The band of the N-H stretch of NH bonded to three Ru (one mode per cell) at the reacting site after the step NH2* → NH* + H* (earlier: NH2 is adsorbed alone) on clean (0001) surface of ruthenium (1.0 nm² cell) was studied in PBEsol (remark: such values missed their lab check in r2SCAN+rVV10; the product may have lower forms), where its ω<sub>harm</sub> equals 3367 cm-1.
the reaction Rh(Cp)* → Rh(cyclo[CCHCHCHCH])* + H* on Rh(100) was studied in optB88-vdW//rev-vdW-DF2 (remark: this method puts whole depositions too far uphill; an adsorbate's ring lies on the surface, and has nearly left its metal), where its reaction energy with each species adsorbed separately equals 0.04 eV.
The removal of one surface atom as SiF(g) on 4H-SiC(11-20) with 7.5 HF nm⁻² adsorbed on the initially clean surface (1.07 nm² cell) was studied in HSE06//r²SCAN+rVV10 (remark: not checked against measurements; an upper bound), where its removal energy at the easiest site found, with any ligands taken from the surface equals 9.05 eV.
Al(CH3)3 adsorbed on Al-terminated RuAl(100) precovered with 1.9 dmbd per nm² (1.61 nm² cell, dmbd: 2,3-dimethylbutadiene) was studied in rev-vdW-DF2 (remark: this method missed its lab check on clean surfaces), where its ΔE<sub>ads</sub> (negative for stable adsorption) equals -1.11 eV.
Within HSE06 ΔSCF on r²SCAN+rVV10 geometries, a Si atom (bonded to 3 H and N) of intact adsorbed SiH3(NMe2) on amorphous HfO<sub>2</sub> surface with OH at an areal density of 6.7 nm⁻² (coverage 0.84 per nm²) (remark: not checked against measurements; one small patch, and a learned potential made the glass) is found to have a core-level Si 2p3/2 binding-energy shift (relative to Si bonded to 3 H and N in gaseous SiH3(NMe2)) of -0.75 eV.
Within LAK on r²SCAN geometries, a Ga atom (bonded to 4 O; 3.76 Å from the defect) at an O vacancy with one H 3.0 Å away (charge +1; as H on metal; the missing O was bonded to 2 In and 2 Ga; the metals nearest to the vacant site are In at 2.2 Å, Ga at 2.4 Å, Ga at 2.4 Å, In at 2.8 Å and Ga at 3.4 Å) in non-crystalline In-Ga oxide of metal composition In:Ga = 1:1 (remark: such values missed their lab check; a learned potential made the glass; the sign means little, as η is near 1) is found to have a ⁷¹Ga NMR quadrupolar coupling parameter C_Q of 26.6 MHz.
Cr on Sn's site in rutile SnO2 [P42/mnm] (net spin 1 μB at charge +1 and 2 μB at charge 0) was studied in HSE06 (remark: the spin is unsure; such values missed their lab check), where its PL band width W(0 K) for electron capture by the +1 state equals 0.51 eV.
Within ωB97M-V//r²SCAN+rVV10, the reaction O-H* + Co(acac)2 → O-Co(acac)* + Hacac (first ligand exchange) on SiO<sub>2</sub>(101) surface (α-cristobalite) bearing 4.9 OH/nm² as single silanols (1.63 nm² cell) (remark: not checked against measurements; a structure isn't fully relaxed) is found to have an energy of adsorption before reaction, with negative values for bound states of -1.47 eV, a ΔE<sub>rxn</sub> from the separated reactants to the separated products of 0.17 eV, an E<sub>rxn</sub> at the most stable site found (separated products vs. separated reactants) of -0.12 eV and a reaction energy excluding product desorption (separated reactants to adsorbed products) of -1.01 eV.
the gas-phase ion-pair formation e⁻ + Y(NH2)(OEt)2 → Y(NH2)(OEt)⁺ + OEt⁻ + e⁻ was studied in PBE0-D3(BJ)//ωB97X-D3(BJ) (remark: not checked against measurements), where its thermodynamic threshold (T = 0 K) equals 8.50 eV.
Within optB88-vdW//rev-vdW-DF2, H* elimination from adsorbed Ni(iPr-amd)2 to give Ni(CH<sub>3</sub>CH(CH<sub>3</sub>)NC(CH<sub>3</sub>)NC(CH<sub>3</sub>)CH<sub>3</sub>)(iPr-amd)* on Al/Ni-terminated NiAl(110) precovered with 4.9 C<sub>2</sub>H<sub>5</sub>/nm² (1.64 nm² cell, iPr-amd: N,N'-diisopropylacetamidinate) (remark: the same calculation in rev-vdW-DF2 missed its lab check on clean surfaces' barriers; the barrier may be too high, as the path starts above the reactants' lowest state) is found to have a forward activation barrier from the adsorbed reactant of 1.68 eV and a transition-state energy referenced to the vapor-phase reactant of 0.34 eV.
Within rev-vdW-DF2, the Langmuir–Hinshelwood step cyclo[CH(O)CHCHCH<sub>2</sub>CHCH](a) + O(a) → cyclo[CH(O)CHCHCHCHCH](a) + OH(a) over Ir(100) (remark: not checked against measurements) is found to have a reaction energy with each species adsorbed separately of -0.36 eV.
An O atom (bonded to 2 Ga and 1 Zn; 3.69 Å from the defect) at an O vacancy (charge +2; the missing O was bonded to 2 Ga and 1 Zn; nearest metals Zn at 1.5 Å, Ga at 2.1 Å, Ga at 2.9 Å, Zn at 3.1 Å and Ga at 3.3 Å) in non-crystalline Ga-Zn oxide of metal composition Ga:Zn = 1:1 was studied in r²SCAN (remark: such values missed their lab check; a learned potential made the glass; includes a lasting rearrangement of the glass), where its ¹⁷O NMR quadrupolar coupling parameter C_Q equals 5.12 MHz and its EFG asymmetry parameter η equals 0.53.